Simulation summary

Q: What does r2SCAN+rVV10 give for a surface Mo atom (bonded to 10 Mo, and to 2 C of the adsorbate; level with the adsorbate-free surface's top heavy atom) beside the adsorbed product of the step Mo(CO)6 → Mo(CO)5* + CO* on pristine molybdenum (110) substrate (at a coverage of 0.89/nm²) (remark: the product may have lower forms)?
A: The length of the shortest molybdenum–molybdenum bond is 2.65 Å, the longest Mo–Mo bond length is 3.35 Å, the shortest Mo(surface)–C(adsorbate) bond length is 2.09 Å and the longest Mo–C(ads) bond length is 2.35 Å.